First-principles data

HSE06 ΔSCF on r2SCAN+rVV10 geometries gives a C atom (in a molecule with no bond to the surface; bonded to 2 H and 2 C; one of 2 alike) of intact adsorbed Ru(EtCp)2 on amorphous HfO₂ with a surface OH density of 6.7 nm⁻² (coverage 0.84 × 10¹⁴ cm⁻²) (remark: not checked against measurements; one small patch, and a learned potential made the glass) a core-level C 1s binding-energy shift (relative to C bonded to 2 H and 2 C in gaseous Ru(EtCp)2) of -0.74 eV.

PBEsol ΔSCF on r2SCAN geometries gives Al on C's site next to Mg on C's site in C (Fd-3m) (charge -1, atom: C with 3 C at 1.51 to 1.52 Å and 1 Al at 1.87 Å, 1.9 Å from the defect) (remark: such values missed their lab check; one k-point can split like atoms by about 0.3 eV) a C 1s BE shift vs. pristine crystal of -3.13 eV.

r2SCAN ΔSCF on r2SCAN+rVV10 geometries predicts that a C atom (bonded to H, N and C; one of 2 alike) of intact adsorbed pyridine on Si(111), with one F on each top Si atom (coverage 0.87 per nm²) (remark: not checked against measurements; an idealized termination; less sure, as electrons probably drifted into a level that the hole pulls down) has a core-level C 1s binding-energy shift relative to C bonded to H, N and C in gaseous pyridine of 1.11 eV and a final-state (screening) part of the C 1s shift (relative to C bonded to H, N and C in gaseous pyridine) of -1.92 eV.

HSE06 ΔSCF on r2SCAN+rVV10 geometries gives a C atom (in a molecule with no bond to the surface; bonded to H, 2 C and Ir; C-C 1.43 Å, C-Ir 2.27 Å; one of 4 alike) of intact adsorbed (1,5-cyclooctadiene)(ethylcyclopentadienyl)iridium on α-cristobalite SiO₂(101) surface with 4.9 single silanol groups per nm² (coverage 0.61 × 10¹⁴ cm⁻²) (remark: not checked against measurements) a core-level C 1s binding-energy shift (relative to C bonded to H, 2 C and Ir in gaseous Ir(EtCp)(cod), a mean over 4 such atoms) of 0.15 eV.

PBEsol ΔSCF on r2SCAN+rVV10 geometries gives a C atom (in C2H6In; bonded to 3 H and In) of reacted InMe3 (split into C2H6In (on Al and F) and CH3 (on Al)) on AlN(0001) surface with three F atoms per four surface Al atoms (coverage 1.00 × 10¹⁴ cm⁻²) (remark: not checked against measurements; the slab has an unscreened polarization field; other products may be lower) a C 1s binding energy shift with respect to C bound to 3 H and one In in gaseous trimethylindium of 0.78 eV.

RPBE ΔSCF on r2SCAN+rVV10 geometries gives a C atom (bonded to H and 2 C) of intact adsorbed HfCp2Me2 on clean (0001) surface of ruthenium (coverage 0.99 × 10¹⁴ cm⁻²) (remark: not checked against measurements; partly dissociated, with a bond stretched by over 18%) a core-level C 1s binding-energy shift (relative to C bonded to H, 2 C and Hf in gaseous HfCp2Me2, after adding the adsorbate-free surface's work function) of -1.05 eV.

PBEsol ΔSCF on r2SCAN+rVV10 geometries predicts that a C atom (in C4H10Ga; bonded to 3 H and C; 3.0 Å above the adsorbate-free surface's top heavy atom) of reacted GaEt3 (split into C4H10Ga (on O) and C2H5 (on Ga)) on bare β-Ga2O3(010) (coverage 0.73 per nm²) (remark: not checked against measurements; the surface is metastable, as it has a lower form; other products may be lower) has a BE(C 1s) − BE(C 1s of C bonded to 3 H and C in gaseous GaEt3) of 0.37 eV.

r2SCAN ΔSCF on r2SCAN+rVV10 geometries predicts that a C atom (in C12H10Co2O6; bonded to 3 C and Co) of reacted dicobalt hexacarbonyl tert-butylacetylene (rearranged) on bare, unpassivated (1̄11) surface of the monoclinic polymorph of ZrO₂ (coverage 0.75 × 10¹⁴ cm⁻²) (remark: not checked against measurements; other products may be lower) has a core-level C 1s binding-energy shift (relative to C bonded to 2 C and 2 Co in gaseous CCTBA) of -0.09 eV, an initial-state part of the C 1s shift (relative to C bonded to 2 C and 2 Co in gaseous CCTBA) of 0.54 eV and a final-state (screening) part of the C 1s shift (relative to C bonded to 2 C and 2 Co in gaseous CCTBA) of -0.63 eV.

PBEsol ΔSCF on r2SCAN+rVV10 geometries gives a C atom (in C8H20N2OTa; bonded to N and 3 C) of the adsorbed product of the step O-Ta(NtBu)(NEt2)2* + H2O → O-Ta(NtBu)(NEt2)(OH)* + HNEt2 (earlier: Ta(NtBu)(NEt2)3 binds at O-H and loses NEt2 as HNEt2) on amorphous InGaZnO₄ with a surface OH density of 6.9 nm⁻² (coverage 0.86 × 10¹⁴ cm⁻²) (remark: not checked against measurements; one small patch, and a learned potential made the glass; the surface is metastable, as it has a lower form; the product may have lower forms) a core-level C 1s binding-energy shift (relative to C bonded to N and 3 C in gaseous Ta(NtBu)(NEt2)3) of -0.83 eV.

r2SCAN ΔSCF on r2SCAN+rVV10 geometries gives a C atom (in C6H18N3Sn; bonded to 3 H and N; one of 6 alike) of the adsorbed product of the step Sn(NMe2)4 → Sn(NMe2)3* + NMe2* on bare w-ZnO(101̄0) (coverage 0.75 × 10¹⁴ cm⁻²) (remark: not checked against measurements; the product may have lower forms) a C 1s core-electron binding energy shift (ΔCEBE) relative to C attached to 3 H and one N in gaseous Sn(N(CH3)2)4 of 0.36 eV, an initial-state C 1s binding-energy shift vs. C bound to 3 H and N in gas-phase TDMASn of 1.33 eV and a core-hole screening contribution to the carbon 1s shift relative to C bonded to 3 H and N in gaseous Sn(NMe2)4 of -0.97 eV.

PBEsol ΔSCF on r2SCAN+rVV10 geometries gives a C atom (in CH3; bonded to 3 H, and to Si of the surface) of reacted InMe3 (split into CH3In (on Ge and Si), CH3 (on Ge) and CH3 (on Si)) on bare Si₀.₅Ge₀.₅(100) slab with surface dimers buckled in a p(2 × 2) pattern (coverage 0.82 × 10¹⁴ cm⁻²) (remark: not checked against measurements; one random arrangement of the alloy; other products may be lower) a C 1s binding energy shift with respect to C bound to 3 H and one In in gaseous trimethylindium of -0.60 eV.

RPBE ΔSCF on r2SCAN+rVV10 geometries gives a C atom (bonded to 3 H and N; one of 2 alike) of intact adsorbed SiMe3(NMe2) on clean (110) surface of tantalum (coverage 0.81 × 10¹⁴ cm⁻²) (remark: not checked against measurements) a core-level C 1s binding-energy shift (relative to C bonded to 3 H and N in gaseous SiMe3(NMe2), after adding the adsorbate-free surface's work function) of -0.62 eV.